C14H14I2N2OZn (space group P-1)
functional: HSE06+D3
theoretical E$_{gap}$: 2.90 eV

CoRhAl (space group F$\bar{4}$3m, No. 216)
functional: PBEsol
magnetic moment: 0.67 μ_B/atom

Pb$_5$Se$_4$Te (space group P$\bar{3}$m1, No. 164)
functional: r²SCAN
remark: doubtful: it includes the strain energy of another functional's geometry
formation energy: -0.51 eV/atom

K2PdNiH6 (space group P-3m1)
functional: r²SCAN
unit cell dimension a: 5.614 Å
length of lattice vector c: 4.976 Å
ρ: 3.048 g/cm3
avg. NN distance r$_{NN}$: 1.870 Å